Simulation summary

* amorphous In84Si16 oxide: r²SCAN+rVV10 (remark: a learned potential made the glass) cv (harmonic, 100 K) 0.173 J/g·K, cv (harmonic, 150 K) 0.250 J/g·K, cv (harmonic, 200 K) 0.309 J/g·K, cv (harmonic, 250 K) 0.353 J/g·K, cv (harmonic, 300 K) 0.386 J/g·K, cv (harmonic, 400 K) 0.428 J/g·K
* a-Si0.57C0.08H0.35 (ρ = 2.213 g/cm³): r²SCAN+rVV10 (remark: a learned potential made the glass; the alloy has partly unmixed) cv (harmonic, 500 K) 1.06 J/g·K, cv (harmonic, 600 K) 1.12 J/g·K
* a-SnO2-Ga2O3-Al2O3 (molar ratio 73.4:13.9:12.7): r²SCAN+rVV10 (remark: a learned potential made the glass) cv (harmonic, 100 K) 0.166 J/g·K, cv (harmonic, 150 K) 0.257 J/g·K, cv (harmonic, 200 K) 0.330 J/g·K, cv (harmonic, 250 K) 0.387 J/g·K, cv (harmonic, 300 K) 0.430 J/g·K, cv (harmonic, 400 K) 0.485 J/g·K
* Fe75.8B22Nb2Ag0.2 metallic glass: r²SCAN (remark: a learned potential made the glass) cv (harmonic, 500 K) 0.502 J/g·K, cv (harmonic, 600 K) 0.511 J/g·K
* amorphous In2O3/Ga2O3-doped ZnO (12 mol% In2O3 and 7.8 mol% Ga2O3): r²SCAN+rVV10 (remark: a learned potential made the glass) cv (harmonic, 100 K) 0.216 J/g·K, cv (harmonic, 150 K) 0.305 J/g·K, cv (harmonic, 200 K) 0.373 J/g·K, cv (harmonic, 250 K) 0.421 J/g·K, cv (harmonic, 300 K) 0.456 J/g·K, cv (harmonic, 400 K) 0.498 J/g·K
* a-La2O3-Ta2O5-BaO (molar ratio 53.8:34.9:11.3): r²SCAN+rVV10 (remark: a learned potential made the glass) cv (harmonic, 100 K) 0.152 J/g·K, cv (harmonic, 150 K) 0.212 J/g·K, cv (harmonic, 200 K) 0.255 J/g·K, cv (harmonic, 250 K) 0.286 J/g·K, cv (harmonic, 300 K) 0.308 J/g·K, cv (harmonic, 400 K) 0.336 J/g·K
* Fe25Hf75 metallic glass: r²SCAN (remark: a learned potential made the glass) cv (harmonic, 100 K) 0.130 J/g·K, cv (harmonic, 150 K) 0.149 J/g·K, cv (harmonic, 200 K) 0.157 J/g·K, cv (harmonic, 250 K) 0.161 J/g·K, cv (harmonic, 300 K) 0.163 J/g·K, cv (harmonic, 400 K) 0.165 J/g·K
* a-In2O3-ZrO2-HfO2 (20 mol% ZrO2 and 13.3 mol% HfO2, balance In2O3): r²SCAN+rVV10 (remark: a learned potential made the glass) cv (harmonic, 500 K) 0.414 J/g·K, cv (harmonic, 600 K) 0.425 J/g·K
* a-Si0.67B0.33O1.47N0.24: r²SCAN+rVV10 (remark: a learned potential made the glass) cv (harmonic, 500 K) 1.03 J/g·K, cv (harmonic, 600 K) 1.11 J/g·K
* Co65B30Fe5 metallic glass: r²SCAN (remark: a learned potential made the glass) cv (harmonic, 500 K) 0.523 J/g·K, cv (harmonic, 600 K) 0.535 J/g·K
* a-In2O3-Al2O3-ZnO (13.1 mol% ZnO and 12.1 mol% Al2O3, balance In2O3): r²SCAN+rVV10 (remark: a learned potential made the glass) cv (harmonic, 500 K) 0.451 J/g·K, cv (harmonic, 600 K) 0.464 J/g·K
* a-Se61Ga25Ge14: r²SCAN+rVV10 (remark: a learned potential made the glass) cv (harmonic, 100 K) 0.221 J/g·K, cv (harmonic, 150 K) 0.268 J/g·K, cv (harmonic, 200 K) 0.291 J/g·K, cv (harmonic, 250 K) 0.304 J/g·K, cv (harmonic, 300 K) 0.311 J/g·K, cv (harmonic, 400 K) 0.319 J/g·K